Calculated properties

Crystal	Symmetry	Case	Method	Remark	Formation energy [eV]
ordered Sc0.875Ga0.125N	C2/m	Ga_Sc (q = 0) (site 2 of 4), pure-element reservoirs, 32-atom supercell	r2SCAN meta-GGA	-	4.32
YFeC	P42/mmc	V_C (q = 0), pure-element reservoirs, 24-atom supercell	r2SCAN meta-GGA	-	1.45
ordered Sn0.0625Ge0.875Si0.0625	P3m1	V_Ge (q = 0) (site 3 of 14), pure-element reservoirs, 64-atom supercell	DFT (PBEsol)	doubtful	1.85
AgAuS2	P21/c	V_S (q = 0) (site 1 of 2), pure-element reservoirs, 32-atom supercell	r2SCAN+SOC	doubtful: it includes the strain energy of another functional's geometry	1.97
ordered Sn0.0625Si0.9375	P3m1	V_Si (q = 0) (site 5 of 15), 64-site supercell, μ_Si at the Si-rich limit	DFT-LDA	doubtful: it includes the strain energy of another functional's geometry	2.75
ordered AlP0.25As0.25Sb0.5	I-4	V_As (q = 0), pure-element reservoirs, 40-atom supercell	r2SCAN+D3(BJ)	-	4.15
Cu3TeS3F	R3m	Cu_i (q = 0), pure-element reservoirs, 32-atom supercell	DFT (PBEsol)	-	0.75
Ti2Pd3Te8Se2	P3m1	Ti_Pd (q = 0) (site 3 of 3), pure-element reservoirs, 45-atom supercell	MACE-MPA-0 (machine-learned potential)	doubtful: it includes the strain energy of another functional's geometry	-0.60
Ti3CoAl8	P2/m	neutral Al vacancy (site 4 of 5), 24-atom cell, from the pure elements	DFT-LDA	doubtful: it includes the strain energy of another functional's geometry	2.80
Zr3AlS	Cmcm	V_Zr (q = 0) (15-fold site), pure-element reservoirs, 30-atom supercell	DFT (PBEsol)	-	2.75
ordered GaP0.25As0.75	P-4m2	P_As (q = 0) (site 2 of 2), pure-element reservoirs, 32-atom supercell	HSE06 hybrid DFT	doubtful: it includes the strain energy of another functional's geometry	-0.10
AuTlSb	Pna21	neutral Tl-on-Sb antisite (site 2 of 2), 24-atom cell, from the pure elements	r2SCAN meta-GGA	-	0.53
YbCu2	P63/mmc	V_Cu (q = 0) (site 1 of 2), 36-site supercell, μ_Yb at the Yb-rich limit	r2SCAN meta-GGA	doubtful	0.99
ZrFe4P2	P42/mnm	Fe_Zr (q = 0), pure-element reservoirs, 28-atom supercell	r2SCAN meta-GGA	-	3.84
Pb2CdSnSe4	R-3m	Cu_i (q = 0), pure-element reservoirs, 32-atom supercell	DFT-LDA	doubtful: it includes the strain energy of another functional's geometry	0.55
Hf3Ta2S3Se7	P3m1	V_Se (q = 0) (site 7 of 7), pure-element reservoirs, 45-atom supercell	MACE-MPA-0 (machine-learned potential)	doubtful: it includes the strain energy of another functional's geometry	2.69